First-principles data

Crystal  Symmetry  Theory  Result
Cs3GaGe2O7  C2/c  r2SCAN  Ge quadrupolar coupling magnitude 43.6 MHz; highest Ge NQR frequency 7.12 MHz
CsBiO$_2$  C2/c  r2SCAN  Bi quadrupolar coupling magnitude 662 MHz; highest Bi NQR frequency 103 MHz; electric field gradient V$_{zz}$ at O 8.15 ×10²¹ V/m²; quadrupole asymmetry parameter for oxygen 0.40; O quadrupolar coupling magnitude 5.05 MHz; highest O NQR frequency 1.47 MHz
TiCoAl  Pnma  r2SCAN  Co quadrupolar coupling magnitude 63.1 MHz; highest Co NQR frequency 12.6 MHz; electric field gradient V$_{zz}$ at Al 1.61 ×10²¹ V/m²; quadrupole asymmetry parameter for aluminum 0.81; Al quadrupolar coupling magnitude 5.71 MHz; highest Al NQR frequency 1.56 MHz
Rb3K3HgBr8  R-3m  r2SCAN+rVV10  K quadrupolar coupling magnitude 1.44 MHz; highest K NQR frequency 0.756 MHz
Pd$_9$Ge$_2$Bi  P4/mmm  r2SCAN  Bi quadrupolar coupling magnitude 130 MHz; highest Bi NQR frequency 21.7 MHz
Li$_2$Ti$_2$(PO$_4$)$_3$  Pbcn  r2SCAN+U  Ti quadrupolar coupling magnitude 32.4 MHz; highest Ti NQR frequency 6.90 MHz
Ca4Al6O12S  I-43m  r2SCAN  Al quadrupolar coupling magnitude 2.62 MHz; highest Al NQR frequency 0.786 MHz; electric field gradient V$_{zz}$ at O 2.39 ×10²¹ V/m²; quadrupole asymmetry parameter for oxygen 0.33; O quadrupolar coupling magnitude 1.48 MHz; highest O NQR frequency 0.434 MHz
Ca$_2$RuGaN  P4/mmm  r2SCAN  Ru quadrupolar coupling magnitude 184 MHz; highest Ru NQR frequency 55.1 MHz; electric field gradient V$_{zz}$ at Ga -3.37 ×10²¹ V/m²; quadrupole asymmetry parameter for gallium 0.00; Ga quadrupolar coupling magnitude 13.9 MHz; highest Ga NQR frequency 6.96 MHz
NH4MnAs3S6  R3  r2SCAN  Mn quadrupolar coupling magnitude 7.44 MHz; highest Mn NQR frequency 2.23 MHz; electric field gradient V$_{zz}$ at As -21.5 ×10²¹ V/m²; quadrupole asymmetry parameter for arsenic 0.29; As quadrupolar coupling magnitude 162 MHz; highest As NQR frequency 82.0 MHz
Hf$_4$MnNiP$_2$  Pm  r2SCAN  Ni quadrupolar coupling magnitude 11.5 MHz; highest Ni NQR frequency 6.38 MHz
scheelite LaNbO$_4$  -  r2SCAN  Nb quadrupolar coupling magnitude 53.4 MHz; highest Nb NQR frequency 8.90 MHz; electric field gradient V$_{zz}$ at O 1.43 ×10²¹ V/m²; quadrupole asymmetry parameter for oxygen 0.30; O quadrupolar coupling magnitude 0.885 MHz; highest O NQR frequency 0.261 MHz
Li2CaMnCl6 (lithium calcium manganese chloride)  R3, no. 146  r2SCAN+U  Mn quadrupolar coupling magnitude 1.49 MHz; highest Mn NQR frequency 0.448 MHz
CoCr2Se3S  Cm  r2SCAN  S quadrupolar coupling magnitude 4.48 MHz; highest S NQR frequency 2.33 MHz
Hf4InAlC2  P-6m2  r2SCAN  Al quadrupolar coupling magnitude 18.5 MHz; highest Al NQR frequency 5.56 MHz; electric field gradient V$_{zz}$ at C 0.29 ×10²¹ V/m²; quadrupole asymmetry parameter for carbon 0.00
SrZn$_2$Ga$_2$  I4/mmm  r2SCAN  Zn quadrupolar coupling magnitude 5.78 MHz; highest Zn NQR frequency 1.74 MHz; electric field gradient V$_{zz}$ at Ga 1.18 ×10²¹ V/m²; quadrupole asymmetry parameter for gallium 0.00; Ga quadrupolar coupling magnitude 4.90 MHz; highest Ga NQR frequency 2.45 MHz
Hf$_4$AuGeN$_2$  P$\bar{6}$m2  r2SCAN  N quadrupolar coupling magnitude 0.248 MHz; highest N NQR frequency 0.186 MHz